crystal & symmetry & functional & result \\
\hline
AuWSbO6 & C2 & r²SCAN+U & B$_{0}$ 56 GPa \\
(CO2)(SO2F2) & P42cm & r²SCAN+rVV10 & hole polaron level depth (ε$_{pol}$ − E$_{VBM}$) 0.30 eV; E$_{ST}$ (hole) 0.10 eV \\
GdFeSc30Te16Se32 & Fmm2 & HSE & theoretical energy band gap 1.25 eV \\
Zn$_{2}$PN$_{3}$ & Cmc2$_{1}$ & the study of doping limits (r²SCAN, against HSE06's band edges) & p-type pinning energy relative to the VBM 0.46 eV; n-type dopability limit below the conduction-band minimum (CBM) 0.73 eV \\